Calculated properties

1. MoLa<sub>6</sub>O<sub>12</sub> [R-3], point defect La<sub>Mo</sub>: r2SCAN with HSE06 band edges (remark: further charges may be stable) no. of unpaired e⁻ (charge -1) 0.00, no. of unpaired e⁻ (charge -2) 1, no. of unpaired e⁻ (charge -3) 0.00
2. PtSi3P2 [P1], Pt vacancy, site 1a at 0 0 0: r2SCAN with HSE06 band edges no. of unpaired e⁻ (charge 0) 0.00, no. of unpaired e⁻ (charge -1) 1, no. of unpaired e⁻ (charge -2) 0.00
3. NaPO<sub>3</sub> [P-1], point defect V<sub>Na</sub>, 2i position, fractional coordinates 0.06, 0.25, 0.28: r2SCAN with HSE06 band edges (remark: further charges may be stable) no. of unpaired e⁻ (charge 0) 1, no. of unpaired e⁻ (charge -1) 0.00
4. Ti<sub>4</sub>Lu<sub>2</sub>O<sub>11</sub> [C2/c], point defect Ti<sub>i</sub>: r2SCAN with HSE06 band edges (remark: further charges may be stable) no. of unpaired e⁻ (charge +4) 0.00, no. of unpaired e⁻ (charge +3) 1, no. of unpaired e⁻ (charge +2) 0.00, no. of unpaired e⁻ (charge -1) 3
5. Ag<sub>2</sub>PO<sub>3</sub>F [C2/c], point defect V<sub>F</sub>: r2SCAN with HSE06 band edges no. of unpaired e⁻ (charge +1) 0.00, no. of unpaired e⁻ (charge 0) 1, no. of unpaired e⁻ (charge -1) 0.00
6. ScLiO<sub>2</sub> [I4<sub>1</sub>/amd], point defect O<sub>i</sub>: r2SCAN with HSE06 band edges (remark: further charges may be stable) no. of unpaired e⁻ (charge +2) 2, no. of unpaired e⁻ (charge +1) 1, no. of unpaired e⁻ (charge 0) 0.00, no. of unpaired e⁻ (charge -2) 0.00
7. zircon-type HfSiO<sub>4</sub>, point defect V<sub>O</sub>: r2SCAN with HSE06 band edges (remark: further charges may be stable) no. of unpaired e⁻ (charge +2) 0.00, no. of unpaired e⁻ (charge +1) 1, no. of unpaired e⁻ (charge 0) 0.00
8. GaYBa<sub>2</sub>Te<sub>5</sub> [Cmc2<sub>1</sub>], point defect Ba<sub>Y</sub>: r2SCAN+rVV10 with HSE06 band edges (remark: further charges may be stable) no. of unpaired e⁻ (charge 0) 1, no. of unpaired e⁻ (charge -1) 0.00
9. MgNa<sub>4</sub>TeO<sub>6</sub> [C2], point defect N<sub>O</sub>, Wyckoff site 4c, atomic coordinates 0.2, 0.65, 0.71: r2SCAN with HSE06 band edges no. of unpaired e⁻ (charge +1) 2, no. of unpaired e⁻ (charge 0) 1, no. of unpaired e⁻ (charge -1) 0.00
10. KGeH<sub>3</sub> [P2<sub>1</sub>/m], point defect Al<sub>Ge</sub>: r2SCAN with HSE06 band edges no. of unpaired e⁻ (charge +1) 0.00, no. of unpaired e⁻ (charge 0) 1, no. of unpaired e⁻ (charge -1) 0.00
11. WSr<sub>3</sub>N<sub>4</sub> [Pmn2<sub>1</sub>], point defect V<sub>Sr</sub>, 2a site at (0, 0.14, 0): r2SCAN with HSE06 band edges no. of unpaired e⁻ (charge -1) 1, no. of unpaired e⁻ (charge -2) 0.00
12. ScVO<sub>8</sub>Se<sub>2</sub> [P2<sub>1</sub>/c], point defect Cl<sub>O</sub>, 4e Wyckoff site, (x, y, z) = (0.42, 0.06, 0.13): r2SCAN with HSE06 band edges no. of unpaired e⁻ (charge +1) 0.00, no. of unpaired e⁻ (charge 0) 1
13. 6H-ZnS [P63mc], S vacancy, site 2b at 1/3 2/3 0.29: r2SCAN with HSE06 band edges no. of unpaired e⁻ (charge +2) 0.00, no. of unpaired e⁻ (charge 0) 0.00, no. of unpaired e⁻ (charge -1) 1, no. of unpaired e⁻ (charge -2) 0.00
14. Ca3InP3 [Pnma], C on P's site, site 4c at 0.05 0.25 0.37: r2SCAN with HSE06 band edges (remark: further charges may be stable) no. of unpaired e⁻ (charge 0) 1, no. of unpaired e⁻ (charge -1) 0.00
15. high-pressure clinoenstatite (MgSiO3) [C2/c], Si vacancy: r2SCAN with HSE06 band edges no. of unpaired e⁻ (charge +2) 0.00, no. of unpaired e⁻ (charge +1) 1, no. of unpaired e⁻ (charge 0) 0.00, no. of unpaired e⁻ (charge -1) 1, no. of unpaired e⁻ (charge -2) 0.00, no. of unpaired e⁻ (charge -3) 1
16. GeSe<sub>2</sub> [Fdd2], point defect Al<sub>Ge</sub>, 8a site at (0, 0, 0): r2SCAN+rVV10 with HSE06 band edges (remark: further charges may be stable) no. of unpaired e⁻ (charge 0) 1, no. of unpaired e⁻ (charge -1) 0.00
17. orthorhombic SiP<sub>2</sub> [Pbam], point defect Ge<sub>P</sub>, 4h site at (0.11, 0.61, 0.5): r2SCAN+rVV10 with HSE06 band edges (remark: further charges may be stable) no. of unpaired e⁻ (charge 0) 1, no. of unpaired e⁻ (charge -1) 0.00
18. Pb2B2O5 [P1], O vacancy, site 1a at 0.9 0.43 0.41: r2SCAN with HSE06 band edges (remark: further charges may be stable) no. of unpaired e⁻ (charge +2) 0.00, no. of unpaired e⁻ (charge 0) 0.00, no. of unpaired e⁻ (charge -1) 1, no. of unpaired e⁻ (charge -2) 0.00
19. pseudowollastonite-type BaGeO<sub>3</sub> [C2/c], point defect La<sub>Ba</sub>, crystallographic site 8f, atomic coordinates (0.09, 0.24, 0.5): r2SCAN with HSE06 band edges no. of unpaired e⁻ (charge +1) 0.00, no. of unpaired e⁻ (charge 0) 1, no. of unpaired e⁻ (charge -1) 0.00
20. Ba2Sn3O8 [C2/m], Ba vacancy: r2SCAN with HSE06 band edges no. of unpaired e⁻ (charge +3) 1, no. of unpaired e⁻ (charge +2) 0.00, no. of unpaired e⁻ (charge +1) 1, no. of unpaired e⁻ (charge 0) 0.00, no. of unpaired e⁻ (charge -1) 1, no. of unpaired e⁻ (charge -2) 0.00
21. TiAg<sub>2</sub>F<sub>6</sub> [P4<sub>2</sub>/mnm], point defect O<sub>F</sub>, Wyckoff position 8j (0.32, 0.32, 0.37): r2SCAN with HSE06 band edges (remark: further charges may be stable) no. of unpaired e⁻ (charge 0) 1, no. of unpaired e⁻ (charge -1) 0.00
22. BaTaF7 [Pa-3], O on F's site, site 24d at 0.1 0.13 0.77: r2SCAN with HSE06 band edges no. of unpaired e⁻ (charge +2) 1, no. of unpaired e⁻ (charge +1) 0.00, no. of unpaired e⁻ (charge 0) 1, no. of unpaired e⁻ (charge -1) 0.00
23. Li<sub>3</sub>P<sub>7</sub> [P2<sub>1</sub>2<sub>1</sub>2<sub>1</sub>], point defect Ge<sub>P</sub>, 4a site at (0.03, 0.94, 0.57): r2SCAN with HSE06 band edges (remark: further charges may be stable) no. of unpaired e⁻ (charge 0) 1, no. of unpaired e⁻ (charge -1) 0.00
24. V<sub>3</sub>IrO<sub>9</sub> [C2/c], point defect Ir<sub>V</sub>, 4e Wyckoff site, (x, y, z) = (0, 0.47, 0.25): r2SCAN with HSE06 band edges (remark: further charges may be stable) no. of unpaired e⁻ (charge 0) 0.00, no. of unpaired e⁻ (charge -1) 1, no. of unpaired e⁻ (charge -2) 0.00
25. GaCu<sub>2</sub>BS<sub>4</sub> [I-4], point defect V<sub>S</sub>: r2SCAN with HSE06 band edges (remark: further charges may be stable) no. of unpaired e⁻ (charge +2) 0.00, no. of unpaired e⁻ (charge 0) 0.00, no. of unpaired e⁻ (charge -1) 1, no. of unpaired e⁻ (charge -2) 0.00
26. bixbyite In2O3 [Ia-3], interstitial Cl: r2SCAN with HSE06 band edges (remark: further charges may be stable) no. of unpaired e⁻ (charge +3) 0.00, no. of unpaired e⁻ (charge +1) 0.00, no. of unpaired e⁻ (charge 0) 1, no. of unpaired e⁻ (charge -1) 0.00
27. Sr<sub>2</sub>GeO<sub>4</sub> [Fddd], point defect V<sub>Ge</sub>: r2SCAN with HSE06 band edges (remark: further charges may be stable) no. of unpaired e⁻ (charge +3) 1, no. of unpaired e⁻ (charge +2) 0.00, no. of unpaired e⁻ (charge +1) 1, no. of unpaired e⁻ (charge 0) 0.00, no. of unpaired e⁻ (charge -2) 0.00, no. of unpaired e⁻ (charge -3) 1
28. La2MgGeO6 [R-3], La vacancy: r2SCAN with HSE06 band edges no. of unpaired e⁻ (charge +3) 0.00, no. of unpaired e⁻ (charge +1) 0.00, no. of unpaired e⁻ (charge -2) 1, no. of unpaired e⁻ (charge -3) 0.00
29. Zn<sub>3</sub>O<sub>9</sub>S<sub>2</sub> [P2<sub>1</sub>/m], point defect Li<sub>i</sub>: r2SCAN with HSE06 band edges (remark: further charges may be stable) no. of unpaired e⁻ (charge +1) 0.00, no. of unpaired e⁻ (charge 0) 1
30. TbPO<sub>4</sub> [I4<sub>1</sub>/amd], point defect V<sub>O</sub>: r2SCAN with HSE06 band edges (remark: further charges may be stable) no. of unpaired e⁻ (charge +2) 0.00, no. of unpaired e⁻ (charge 0) 0.00, no. of unpaired e⁻ (charge -1) 1
31. ZnY<sub>2</sub>O<sub>4</sub> [C2/m], point defect Y<sub>Zn</sub>: r2SCAN with HSE06 band edges no. of unpaired e⁻ (charge +1) 0.00, no. of unpaired e⁻ (charge -1) 0.00, no. of unpaired e⁻ (charge -2) 1, no. of unpaired e⁻ (charge -3) 0.00
32. CuBSe2 [Pna21], interstitial B: r2SCAN with HSE06 band edges (remark: further charges may be stable) no. of unpaired e⁻ (charge +3) 0.00, no. of unpaired e⁻ (charge +1) 0.00, no. of unpaired e⁻ (charge -1) 0.00, no. of unpaired e⁻ (charge -2) 1